According to DFT-r2SCAN, cubic AgMn₄S₈ (silver manganese sulfide) [F4̄3m] has a Drude plasma frequency of 2.05 eV, a root-mean-square Fermi velocity of 3.03 ×10⁵ m/s, a bulk resistivity × electron mean free path of 37.0 ×10⁻¹⁶ Ω m² and a spin polarization of the current of 100 %.